At the MS1 level, hexagonal Ni3W in P6_3/mmc, #194 shows a DOS within ~0.2 eV of EF of 0.938 states/eV per atom.
According to PBEsol, orthorhombic CoO4V in Cmmm, #65 (remark: doubtful) has a DOS within ~0.2 eV of EF of 0.509 states/eV per atom.